DFT results

hydroxylated α-cristobalite SiO2(101) with 4.9 single silanols per nm², reaction O-H* + VO(OiPr)3 → O-V(OH)(OiPr)3* (addition across a double bond), 1.63 nm² slab cell by r2SCAN+rVV10 => ZPE(TS) − ZPE(adsorbed state) -0.10 eV, ZPE contribution to the saddle-point energy relative to the separated reactants -0.10 eV, ZPE(adsorbed state before reaction) − ZPE(separated reactants) 0.00 eV, zero-point energy correction to the reaction energy from the separated reactants to the product 0.02 eV
bare HfO2(-111) in the monoclinic phase, reaction InMe2* → InMe* + Me* (further dissociation; following InMe3 → InMe2* + Me*; the grafted In is bonded to two O of the surface), periodic cell with a 1.31 nm² cross section by r2SCAN+rVV10 => ZPVE correction to the barrier -0.03 eV, zero-point correction to the reaction energy -0.02 eV
otherwise clean Ge(001)-(2×1) surface, reaction AsH* → As* + H* (decomposition of an adsorbed fragment; the group's H moves to a surface Ge atom that is three or more bonds from its site) bridging neighbouring atoms of two dimers in one row (Ge and Ge), 2.56 nm² slab cell by r2SCAN+rVV10 (remark: its electronic state is in doubt; other bonds change too; the surface rearranged as it relaxed) => ZPVE correction to the activation barrier -0.11 eV
H-covered Si0.5Ge0.5(100) surface (2×1, 1 H on each dimer atom), etch step H2O2(g) → H2O (near the surface, with no covalent bond to it) + O (on the site's neighbour Si and a further Si), with the surface's Si-Si parted (the first reaction of H2O2 near the Ge-Si back bond of (*Ge)(*Si)(*SiH)GeH), near the site: one Si that starts bonded to Si at 2.34, Si at 2.36, Si at 2.39 and Ge at 2.40 Å, 1.22 nm² cell by r2SCAN+rVV10 (remark: one random arrangement of the alloy) => zero-point vibrational energy (ZPVE) correction to the barrier height from the adsorbed state -0.05 eV, vibrational zero-point correction to the saddle-point energy relative to the infinitely separated reactants -0.02 eV, ΔE_ZPE of adsorption into the pre-reaction state 0.03 eV, ZPE correction to the reaction energy (separated reactants → product) 0.05 eV
β-Si3N4(0001) with 6.0 F and 6.0 NH per nm², etch step (*N)2(*NH)SiF + Cl(g) → (*N)2SiClF + *NH• (Cl• breaking the Si-N back bond (to *NH), from the Si side), 1.50 nm² cell by r2SCAN+rVV10 (remark: the gas has taken charge in one state, which semilocal DFT tends to put too low; the saddle covers only a later part of the step; the saddle may be that of another motion) => ΔE_ZPE for the barrier measured from the adsorbed state -0.06 eV
otherwise clean InAs(111)B-2×2, reaction C2H5* → H* + C2H4(g) (β-hydride elimination; the group's β H atom goes to a surface As atom that is bonded to its site) at two atoms of one trimer (As-C2H5 and bare As), 1.92 nm² cell by r2SCAN+rVV10 (remark: other bonds change too; the saddle covers only part of the step; the surface rearranged as it relaxed) => ZPVE correction to the barrier height, referenced to the path's starting point -0.23 eV